First-principles data

gaseous GaMe2(OEt), name: ethoxodimethylgallium
functional: ωB97M-V without VV10//ωB97X-D3(BJ)
dipole moment: 1.56 D

monoclinic HfO2 (P21/c), interstitial Hf, charge +3, spin 1/2, about C1 symmetry, nucleus: Hf with 7 O at 2.00 to 2.24 Å, 2.92 Å from the atom with the most spin
functional: HSE06
remark: hardly checked against measurements for such a metal; the orbital term is left out, and may be large; the isotropic part lacks core polarization
isotropic hyperfine coupling constant of ¹⁷⁷Hf: -4.75 MHz
b(¹⁷⁷Hf) in A∥ = a + 2b: 1.24 MHz

quartz (SiO2) (P3221, trigonal), palladium atom occupying a silicon lattice site (Pd_Si), net spin 2 μB at charge 0 and 1 μB at charge -1, in a metastable form at charge 0
functional: HSE06 + one-dimensional multiphonon theory
remark: a lower state was found; other routes probably dominate; depends on where the coupling is taken; such values missed their lab check badly, and real capture can be far faster
hole trapping cross-section at room temperature, direct multiphonon mechanism, trap charge -1 before capture: 1.1e-18 cm²
hole trapping cross-section at 150 K, direct multiphonon mechanism, trap charge -1 before capture: 7.3e-19 cm²
hole trapping cross-section at 450 K, direct multiphonon mechanism, trap charge -1 before capture: 2.6e-18 cm²
C_p (300 K, direct multiphonon capture, defect charge q = -1 before capture): 6.5e-12 cm³/s
E_a(σ_p) near 300 K, q = -1 before capture: 0.04 eV

missing O atom near the interface of amorphous Hf0.5Zr0.5O2 with amorphous SiO2, 2.7 Å into the amorphous Hf0.5Zr0.5O2 from interface 1, at a site bonded to 2 Hf + 1 Zr, Fermi level at the VBM of amorphous Hf0.5Zr0.5O2, against O2 molecules
functional: HSE06
remark: one site in one model; includes a wider rearrangement of the stack; not converged with the cell's size; not checked against measurements
formation energy of the +1 charge state: 2.07 eV

gaseous SMe, name: methanethiyl radical
functional: binary-encounter-Bethe (BEB) theory on Hartree-Fock orbitals with an ωB97M-V threshold
remark: not checked against measurements
total electron-impact ionization cross section Q_ion(10 eV): 0.0790 Å²
total electron-impact ionization cross section Q_ion(12 eV): 0.478 Å²
total electron-impact ionization cross section Q_ion(15 eV): 1.27 Å²
total electron-impact ionization cross section Q_ion(20 eV): 2.76 Å²
total electron-impact ionization cross section Q_ion(30 eV): 4.83 Å²
total electron-impact ionization cross section Q_ion(50 eV): 6.39 Å²

gas-phase electron-impact dissociative ionization e + SbOF → SbF⁺ + O + 2e
functional: PBE0-D3(BJ)//ωB97X-D3(BJ)
remark: not checked against measurements
0 K thermochemical threshold energy: 13.17 eV

amorphous InGaZnO4 (cooled at 270 K/ps), O atom (bonded to 2 In and 2 Zn; 3.80 Å from the defect) at an O vacancy (charge +2; the missing O was bonded to 1 In, 1 Ga and 1 Zn; nearest metals In at 2.6 Å, Zn at 2.7 Å, Zn at 2.8 Å, Ga at 2.9 Å and In at 3.1 Å)
functional: LAK on r2SCAN geometries
remark: such values missed their lab check; a learned potential made the glass; includes a lasting rearrangement of the glass
nuclear quadrupole coupling constant C_Q of ¹⁷O: 2.45 MHz

ZrO2 (polar orthorhombic Pca2₁) doped with Er on 6.25% of the cation sublattice and charge-balanced by vacancies on 1.56% of O sites, (111) film at -2% biaxial strain, one quasi-random Zr30Er2O63 cell
functional: r2SCAN
remark: not checked against measurements
one third of the trace of the static dielectric tensor at fixed strain: 25.0
κ along the surface normal of the film (static, fixed strain): 25.5
ε_∞ (mean): 4.96
clamped static relative permittivity along a (long axis): 20.6
b-axis static k value at fixed strain: 25.6
static dielectric constant along the polar c axis at fixed strain: 28.7